We ran transition-state theory on rev-vdW-DF2//r2SCAN+rVV10 on the reaction O-SiHMe(OEt)* + H2O → O-SiHMe(OH)* + EtOH (co-reactant's ligand exchange; following O-H* + SiHMe(OEt)2 → O-SiHMe(OEt)* + EtOH; the grafted Si is bonded to one O of the surface) on amorphous SiO2 with 4.1 OH per nm² (1.45 nm² cell) (remark: r2SCAN+rVV10 missed its lab check on barriers; one patch of a glass that a learned potential made) and found that its log10 of the rate constant in s⁻¹ from the adsorbed state at 300 °C is 3.5 and its log10 of the rate constant in s⁻¹ from the adsorbed state at 400 °C is 4.6.
We ran LAK ΔSCF on r2SCAN geometries on an O atom (neighbours Ga at 1.84 Å (which has 5 O), In at 2.06 Å (6 O), In at 2.17 Å (6 O)) in amorphous indium gallium zinc oxide with an atomic ratio of In:Ga:Zn = 4:1:1 (defect-free, melt-quenched sample 2) (remark: not checked against measurements; a learned potential made the glass) and found that its O 1s XPS binding energy shift vs. the mean over O atoms in the defect-free film is -0.25 eV.
We ran a collision-limit estimate on ωB97M(2)//PBE0-D3(BJ) on the gas-phase reaction Ru(CO)4(PMe3) → Ru(CO)4 + PMe3 (remark: not checked against measurements) and found that its upper bound on log10(k∞/s⁻¹) at 200 °C is -2.5, its upper bound on log10(k∞/s⁻¹) at 300 °C is 1.3 and its upper bound on log10(k∞/s⁻¹) at 400 °C is 4.0.
We ran ωB97X-D3(BJ) on gaseous HfCp2H2⁺ (doublet, rearranged, cation of: bis(cyclopentadienyl)dihydridohafnium) and found that its zero-point energy E_ZP is 5.055 eV.
When the gas-phase reaction BH2N(CH3)2 → BN(CH3)2 + H2 is calculated with transition-state theory on PBE0-D3(BJ) with Lindemann falloff (remark: the same calculation in ωB97M-V missed its lab check on main-group rates), the base-10 logarithm of the reaction rate constant in s⁻¹ at 300 °C in N2 at 100 Pa is -20.3.
When the reaction C4H12NOSi* + H* → C4H13NOSi at a full inhibitor layer of bis(dimethylamino)dimethylsilane (bound by SiMe2(NMe2)2 + H* → SiC4H12N* + C2H7N; 2.3 per nm²) on hydroxylated (-111) surface of monoclinic ZrO2, with 4.5 bridging OH groups per nm² (supercell area of 1.33 nm²) is calculated with optB88-vdW//r2SCAN+rVV10 (remark: r2SCAN+rVV10 missed its lab check on layers' densities and losses), the activation energy (E_act) is 0.67 eV, the reaction energy before product desorption is 0.66 eV, the ΔE_rxn to the separated products is 2.50 eV and the E_des of the gaseous product is 1.83 eV.
We ran CCSD(T)//PBE0-D3(BJ) on the gas-phase reaction Al(CH3CH(CH2)CH3)2I → AlI + CH3CH(CH3)CH2CH2CH(CH3)CH3 (remark: not checked against measurements) and found that its molar reaction enthalpy at 298 K is 92.0 kJ mol⁻¹.
We ran r2SCAN+rVV10 on one H2O molecule in CH2-bridged OSG (SiCOH) with CH2 at 25% of the bridging sites (modeled as Si32C16O48H32) (transition state at the bottleneck of one cell, ring of 9 Si, 3 C and 6 O atoms, centered 0.74 Å from the nearest atom of the unperturbed glass, shortest contact H–H 1.85 Å) (remark: the glass is a bond-switching model) and found that its largest harmonic wavenumber of the guest species with the host immobilized is 3830 cm^-1, its harmonic vibrational frequency of the guest's 2nd highest mode with the glass atoms frozen is 3680 cm^-1, its harmonic wavenumber ν̃ of the 3rd highest guest mode in a rigid glass matrix is 1590 cm^-1, its 4th highest harmonic frequency of the guest (host atoms fixed) is 580 cm^-1, its 5th highest harmonic frequency of the guest (host atoms fixed) is 520 cm^-1 and its 6th highest harmonic frequency of the guest (host atoms fixed) is 240 cm^-1.
We ran RPBE + defect scattering theory on a H interstitial defect in tantalum disilicide [P6_222, no. 180] (remark: not checked against measurements) and found that its Δρ_0,avg/c in the dilute limit is 3.28 μΩ cm per at.%.
We ran HSE06 (relaxed in HSE06) on an O vacancy capturing one H in amorphous In-Zn-O (In:Zn = 1:3) (avg. over sites) (remark: a learned potential made the glass; not checked against measurements; in r2SCAN it would probably ionise first at some sites) and found that its lowest activation energy for one-step transfer of H from metal to oxygen forming OH, charge +1 is 1.23 eV.
When a Ga atom (bonded to 4 O; to 5 O without the defect; 3.98 Å from the defect) at an O vacancy holding one H (charge +1; as H on metal; the missing O was bonded to 2 In and 2 Ga; nearest metals In at 2.2 Å, Ga at 2.4 Å, Ga at 2.4 Å, In at 2.8 Å and Ga at 3.4 Å) in amorphous In-Ga oxide (In:Ga = 1:1) is calculated with DFT (r2SCAN) (remark: not checked against measurements; a learned potential made the glass; without the cell's charged background, about 0.2 eV higher per unit of positive charge; with the core hole its sign may differ), the ΔE_B(Ga 1s, initial state) with respect to the pristine-film Ga average is 0.32 eV and the initial-state contribution to the Ga 1s binding energy shift, referenced to the same atom with no defect present is 0.18 eV.
When the etch step *TaBr3 + *Br → TaBr4(g) (the Ta is an adatom, and takes Br from the terrace) on Ta(110) with 3.3 Br per nm² on its terrace (1.23 nm² cell) is calculated with RPBE//r2SCAN+rVV10 (remark: not checked against measurements), the E(adsorbed product, lowest form found) − E(reactant state) is 0.06 eV.
We ran LC-ωPBE-D3(BJ)/SMD//B3LYP-D4 with no outer waters on the aqueous equilibrium [NbO(OH)4(H2O)]⁻ + C2H2O4 ⇌ [NbO(C2O4)(OH)2(H2O)]⁻ + 2 H2O (ligand, in any protonation state: oxalate) (remark: not checked against measurements, and ωB97M-V/SMD's mean absolute error on binding constants is 8.1 log units) and found that its common logarithm of the reaction equilibrium constant at 25 °C is 19.9.
When a free-standing (-111) slab of monoclinic (P21/c) HfO2 with 5 cation layers (44 Å² surface cell, 3 HCl added to each of the top and bottom faces) is calculated with r2SCAN+rVV10 (remark: not checked against measurements), the bond length averaged over surface chlorine atoms attached to 1 cation is 2.54 Å, the average atoms-in-molecules (AIM) charge per surface Cl atom bonded to 1 cation is -0.67 e, the mean cation–Cl bond length for 2-coordinate Cl at the surface is 2.54 Å, the Bader partial charge averaged over surface chlorine atoms bridging 2 cations is -0.64 e, the mean cation–O bond length for 3-coordinate O at the surface is 2.06 Å and the Bader partial charge averaged over surface oxygen atoms bridging 3 cations is -1.28 e.
We ran CCSD(T)//ωB97X-D3(BJ) on the reaction Y(SiH3)3(g) + e⁻ → Y(SiH3)2⁺(g) + SiH3⁻(g) + e⁻ (remark: not checked against measurements; a ground state's spin is unsure) and found that its 0 K thermochemical limit for the reaction is 7.39 eV.
When a Ti atom (bonded to 4 F, and to Ir of the surface) of intact adsorbed TiF4 on bare Ir(111) (coverage 0.98 per nm²) is calculated with PBEsol ΔSCF on r2SCAN+rVV10 geometries (remark: not checked against measurements; less sure for a transition metal in a compound), the Ti 2p3/2 binding energy shift relative to Ti bonded to 4 F in gas-phase TiF4, with the work function of the adsorbate-free surface added is -5.35 eV.
We ran rev-vdW-DF2 on the elementary step CCHCH(O)CHCC* + O* → CCHCH(O)CCC* + OH* on Ru(10-11) (remark: the barrier may be too low, as DFT didn't follow the whole path) and found that its carbon-hydrogen distance in the activated complex (bond being broken) is 1.54 Å, its forming H-O bond distance at the TS is 1.13 Å, its abs(ν_imag) at the TS, rigid slab is 776 cm^-1, its net Bader charge of the adsorbate at the transition state is -2.41 e and its zero-point energy correction to the forward activation energy is -0.16 eV.
We ran rev-vdW-DF2 on solid C9H27Ge3P (SMILES [CH3][Ge]([CH3])([CH3])[P]([Ge]([CH3])([CH3])[CH3])[Ge]([CH3])([CH3])[CH3]) (molecular crystal, space group P21/c, Z = 4 in the primitive cell, hypothetical structure based on the Si analogue) and found that its average Ge-P bond distance is 2.333 Å, its average Ge-C bond distance is 1.970 Å, its shortest intermolecular H···H distance is 2.26 Å, its shortest intermolecular P···H distance is 3.00 Å and its shortest intermolecular C···H distance is 2.92 Å.
We ran DFT (r2SCAN) on cleavage through a sheet of interstitial F in the (111) plane of Cu [Fm-3m] (4.52 F per nm² or 1 per 4 primitive cells of the plane, neutral cell, cut between atomic planes 2.06 Å apart, with F on the relaxed surface after cleaving) and found that its work function φ (of the face with F) is 5.65 eV.
We ran harmonic transition-state theory on rev-vdW-DF2 on the reaction AlH3I* → AlH3* + I* on Al-terminated Al3Ti(110) (remark: this method missed its lab check on barriers) and found that its decadic logarithm of the forward rate coefficient in s⁻¹ at 200 °C is 9.6, its decadic logarithm of the forward rate coefficient in s⁻¹ at 300 °C is 10.1, its decadic logarithm of the forward rate coefficient in s⁻¹ at 400 °C is 10.4 and its log10(k_rev/s⁻¹) at 300 °C, per site at unit coverages is 10.1.
We ran r2SCAN ΔSCF on r2SCAN+rVV10 geometries on a surface Ti atom (bonded to 5 N, and to C of the adsorbate; 0.1 Å above the adsorbate-free surface's top heavy atom) beside intact adsorbed pyridine on clean TiN(100) (adsorbed at an areal density of 0.86/nm²) (remark: its lab check passed, but had no case like this) and found that its XPS chemical shift of Ti 2p3/2 from the substrate component is 0.29 eV, its Ti 2p3/2 BE shift from the substrate line (initial-state part only) is 0.29 eV and its ΔBE_final(Ti 2p3/2) vs. substrate peak is 0.00 eV.
We ran DD-PBE0 on HSE06 geometries on a Sn–vacancy defect pair (Sn_Si–Va_Si) in silicon (charge -1, spin 1/2, about C2h symmetry, nucleus: Sn with 6 Si at 2.81 to 2.84 Å, part of the defect, 2.84 Å from the atom with the most spin) (remark: sensitive to the k-mesh; rough, as it's sensitive to the k-mesh; the isotropic part lacks core polarization) and found that its a_iso(¹¹⁹Sn) is 240 MHz and its anisotropic ¹¹⁹Sn hyperfine coupling constant b (A∥ = a + 2b) is -17.7 MHz.
We ran r2SCAN-D4//ωB97X-D3(BJ) on the gas-phase ion-pair formation e⁻ + Ti(NMe2)4 → Ti(NMe2)3⁺ + NMe2⁻ + e⁻ (remark: not checked against measurements) and found that its 0 K thermochemical limit for the reaction is 8.33 eV.
When the reaction [C5H7O2]* + Mo(CO)6 → [C5H7O2]Mo(CO)5* + CO at a full inhibitor layer of acetylacetone (enol) (bound by Hacac → C5H7O2* + ½ H2; 3.3 per nm²) on clean Mo(110) (supercell area of 1.54 nm²) is calculated with r2SCAN+rVV10 (remark: not checked against measurements; an unconfirmed saddle), the ΔE‡ relative to the separated reactants is 1.85 eV and the surface reaction barrier starting from the adsorbed state is 2.31 eV.